Calculated properties

## Rh3CoHf4 (space group I4/mmm)
r2SCAN results
NN Hf–Rh separation: 2.78 Å
NN Hf–Co separation: 2.79 Å